Simulation summary

We ran SCAN on tetragonal Cd₂OSe (I4̄2d) (remark: doubtful: it includes the strain energy of another functional's geometry) and found that its formation energy per atom is -0.89 eV atom⁻¹. We ran GGA-PBEsol on rhombohedral KScBi₂O₆ (R3) (R3 chemical order, 50% hetero-pairs) and found that its formation energy per atom is -1.77 eV atom⁻¹.